DFT results

With r²SCAN+rVV10, we obtain for Cs5AuPoO2 in No. 123 a distance to the next valence band of 0.00 eV.

With r²SCAN, we obtain for CaZnOSe in No. 29 a distance to the next valence band of 0.07 eV.

Calculations on Ca2ScIrO6 in No. 12 with r²SCAN yield a states at Fermi level with spin-orbit coupling of 0.24 per eV per atom and a cohesive energy with spin-orbit coupling of 5.79 eV/atom.

Calculations on TiP2 in No. 129 with r²SCAN yield a mean interband ε2 from 800 to 2500 nm of 21.

With r²SCAN, we obtain for Ra3Gd2MoO9 in No. 164 a formation energy of -3.07 eV/atom.

Calculations on Rb4CdF6 in No. 167 with r²SCAN yield a hole mass (in the ab plane) of 26 m_e and a hole mass (along c) of 26 m_e.

Calculations on RbCo2CrCl8 in No. 148 with r²SCAN+U+rVV10 yield a site moments (Co) of 2.55 μB and a site moments (Cr) of -2.72 μB.

With r²SCAN+rVV10, we obtain for C12H12AgN3O5 in No. 2 a shear modulus of 7.0 GPa, a Young's modulus of 18.6 GPa, a Poisson ratio of 0.33, a density of 2.11 g/cm³, a hydrostatic bulk modulus of 16.8 GPa and a universal anisotropy index of 4.6.

With r²SCAN+rVV10, we obtain for the 121Sb Mössbauer parameters of K3SbTe3 in No. 198 an isomer shift against InSb (Sb) of -3.25 mm/s, a quadrupole coupling (Sb) of 8.27 mm/s, a field gradient Vzz (Sb) of -18.9 ×10²¹ V/m² and a field gradient's asymmetry (Sb) of 0.00.

Calculations on CaPtP in No. 26 with r²SCAN yield a states at the Fermi level of 0.051 per eV per atom.

With r²SCAN+rVV10, we obtain for HgCdS2 in No. 160 a mean Bader basin volume (Hg) of 25.1 Å³, a mean Bader basin volume (Cd) of 20.6 Å³ and a mean Bader basin volume (S) of 27.8 Å³.

Calculations on Bi2WO4(TeO3)2 in No. 15 with r²SCAN+rVV10 yield a hole density of states mass of 2.0 m_e, an effective density of valence states at 300 K of 6.9e+19 per cm³ and a distance to the next valence band of 0.09 eV.

With r²SCAN+rVV10, we obtain for C15H9NO2 in No. 2 an electron mass (along a) of 2.5 m_e and an electron mass (at 6° from b) of 32 m_e.

With r²SCAN+rVV10 shifted to the HSE06 gap, we obtain for C16H16CuN2S4 in No. 14 a refractive index at long wavelengths of 1.90, an electronic permittivity of 3.61, a refractive index at 589 nm of 1.98, a birefringence at long wavelengths of 0.312, a birefringence at 589 nm of 0.395 and an onset of direct absorption at 1 per μm of 3.19 eV.

Calculations on Mn3Pt4Cu in No. 47 with r²SCAN yield a bulk modulus of 188 GPa.

In the lab, KSr4(BO3)3 (Ama2) shows an optical gap of 3.91 eV (powder, 298 K, diffuse reflectance). Calculations on KSr4(BO3)3 in Ama2 with r²SCAN with spin–orbit coupling yield a r2SCAN gap with the coupling of 4.97 eV.

Calculations on Pd8BiTe2 in No. 12 with r²SCAN yield a permittivity at 633 nm (ε1) of -4.9 and a permittivity at 633 nm (ε2) of 18.

Calculations on Zr4Mn3Rh in No. 47 with r²SCAN yield a magnetic moment of 0.86 μB/atom.

Calculations on RbWBr6 in No. 15 with r²SCAN+U+rVV10 yield an other spins edge below the valence band top of 0.44 eV and an other spins edge above the conduction band bottom of 0.78 eV.

Calculations on Ti2FeNiIr2Ga2 in No. 115 with r²SCAN yield a nearest neighbours (Ti–Fe) of 2.59 Å, a nearest neighbours (Ti–Ir) of 2.59 Å, a nearest neighbours (Fe–Ga) of 2.60 Å, a nearest neighbours (Ir–Ga) of 2.60 Å and a nearest neighbours (Ni–Ga) of 2.60 Å.

Calculations on K2MnVBr6 in No. 14 with r²SCAN+U+rVV10 yield a Curie temperature of 24 K, a mean field temperature of 33 K, a Curie Weiss temperature of 29 K, a magnon bandwidth of 9.0 meV, a spin wave stiffness of 19 meV Å² and an exchange stiffness of 0.22 pJ/m.

Calculations on NaPu3S4 in No. 65 with HSE06 yield a computed band gap of 0.00 eV.

With r²SCAN, we obtain for La4CoNi2 in No. 12 an electrons per atom (filled shells, La 5d) of 2.3, a band centre from the Fermi level (filled shells, La 5d) of -1.72 eV, an electrons per atom (filled shells, La 4f) of 0.2, a band centre from the Fermi level (filled shells, La 4f) of -1.51 eV, an electrons per atom (filled shells, Co 3d) of 8.0 and a band centre from the Fermi level (filled shells, Co 3d) of -1.44 eV.

With r²SCAN, we obtain for Sr3Pd2Sn9 in No. 71 a volume of 27.1 Å³/atom.

Calculations on CdAs2 in No. 92 with r²SCAN+rVV10 yield a gap slope with pressure of 53.9 meV/GPa, a computed gap slope with log volume of -2.84 eV, a computed least direct gap slope with log volume of -2.75 eV and a hydrostatic bulk modulus of 52.7 GPa.

With r²SCAN, we obtain for Fr2MgZn3F12 in No. 166 a magnetisation of 0.084 T and a spin polarisation at Fermi level of -100 %.

Calculations on Mg2TeSe in No. 156 with r²SCAN+rVV10 shifted to the HSE06 gap yield a computed onset above band gap of 0.48 eV, an onset of direct absorption at 10 per μm of 4.43 eV, a direct absorption at 589 nm of 0.00 per μm and an efficiency of an ideal solar cell 0.5 μm thick by direct absorption of 4.6 %.

Calculations on Li4MnNb2WO12 in P1 with r²SCAN+U yield an electrons per atom (filled shells, O 2p) of 4.9 and a band centre from the valence band top (filled shells, O 2p) of -2.37 eV.

With r²SCAN with spin–orbit coupling, we obtain for Cs2SrSn2Se4 in No. 12 a valence spin splitting of 0.00 meV, a valence spin splitting coefficient α of 0.00 eV Å, a conduction spin splitting of 0.00 meV and a conduction spin splitting coefficient α of 0.00 eV Å.

With r²SCAN, we obtain for Y2RhPt9 in No. 123 a volume of 16.5 Å³/atom.

Calculations on LiScP2O7 in No. 4 with r²SCAN yield a mean Bader basin volume (Li) of 3.5 Å³, a mean Bader basin volume (Sc) of 8.4 Å³, a mean Bader basin volume (P) of 2.8 Å³ and a mean Bader basin volume (O) of 16.8 Å³.

With r²SCAN, we obtain for NaSr2WO6 in No. 14 a volume of 13.9 Å³/atom.